Simulation summary

As1 Rh1 Se1 in #198 by r2SCAN meta-GGA → mean atomic volume 17.7 Å³ per atom
W2GeP in Cmm2 by DFT (PBEsol) → mean atomic volume 14.3 Å³ per atom
ScAuSe2 in R-3m by r2SCAN meta-GGA → mean atomic volume 26.2 Å³ per atom
Br2 Cl1 Sc1 in #12 by r2SCAN+D3(BJ) → mean atomic volume 29.3 Å³ per atom
Co3 Sc2 Zr1 in #123 by r2SCAN meta-GGA → mean atomic volume 15.9 Å³ per atom
wurtzite-derived Mg2SbN3 in #36 by PET-OMAD-S (machine-learned potential) → mean atomic volume 13.6 Å³ per atom
CdBe7S5Se3 in P3m1 by r2SCAN0+SOC → mean atomic volume 16.5 Å³ per atom
Ni3PtAl8 in Pm-3m by EAM (force field) → mean atomic volume 17.0 Å³ per atom